Computed values

a free-standing (110) film of 4 cation layers cut from non-polar orthorhombic (Pbcn) Hf0.5Zr0.5O2, indexed on a 5.0 × 5.7 × 5.2 Å cell, Hf and Zr in alternate planes, with 3 H2O taken up on each face per 39 Å² cell by r2SCAN+rVV10 (remark: not checked against measurements; it may have no barrier to the lower form; some molecules are loosely bound and turn easily; sensitive to the arrangement of H; only metastable) => mean Bader charge of H2O bound to no cations (at the face with the higher vacuum level) 0.00 e